Simulation summary

[r²SCAN, of the electrons alone, at long wavelengths] LiIn5Te8 (space group P-42m): n_max − n_min = 0.054, refractive index n = 2.902
[HSE06, of the electrons alone, at long wavelengths] CaZnSi (space group F-43m): n_max − n_min = 0.000, refractive index n = 3.620
[r²SCAN, of the electrons alone, at long wavelengths] Sb2SiO5 (space group C2/c): n_max − n_min = 0.122, refractive index n = 2.051
[HSE06, of the electrons alone, at long wavelengths] glaserite-type Na2BaMg(PO4)2 (space group P-3m1): n_max − n_min = 0.004, refractive index n = 1.616
[r²SCAN, of the electrons alone, at long wavelengths] λ-tantalum pentoxide (space group Pbam): n_max − n_min = 0.322, refractive index n = 2.305; vs measured: Ta2O5 (phase not stated): refractive index = 2.28 (at 400 nm)
[HSE06, of the electrons alone, at long wavelengths] SrSbO2Br (space group Cmcm): n_max − n_min = 0.131, refractive index n = 1.980
[r²SCAN, of the electrons alone, at long wavelengths] LiAsF6 (space group R-3): n_max − n_min = 0.000, refractive index n = 1.428
[r²SCAN, of the electrons alone, at long wavelengths] LiTlBeCl6 (space group P1): n_max − n_min = 0.072, refractive index n = 1.901
[r²SCAN, of the electrons alone, at long wavelengths] La2SnS4 (space group Cc): n_max − n_min = 0.156, refractive index n = 2.933
[r²SCAN, of the electrons alone, at long wavelengths] TlSe-type thallium monosulfide: n_max − n_min = 0.311, refractive index n = 2.921
[r²SCAN, of the electrons alone, at long wavelengths] MgIn2Se4 (space group I-4): n_max − n_min = 0.042, refractive index n = 2.446
[r²SCAN, of the electrons alone, at long wavelengths] Au2SnBr6 (space group Fddd): n_max − n_min = 0.206, refractive index n = 2.094